Computed values

rutile RuO2, +1% uniaxial deformation along [001] by DFT-PBEsol -> mean transverse strain ε_trans -0.362 %
rutile-type SiO2, -2% uniaxial deformation along [110] by DFT-PBEsol -> mean transverse strain ε_trans 0.217 %
InGaN2 in R3m, #160, +1.5% uniaxial deformation along [0001] by DFT-PBEsol -> mean transverse strain ε_trans -0.348 %
K2NiF4-type Sr2TiO4, -0.5% uniaxial deformation along [001] by DFT-PBEsol -> mean transverse strain ε_trans 0.133 %